1. Ir₂Ti₄O (Fd3̄m): r²SCAN net magnetization 0.09 μB per atom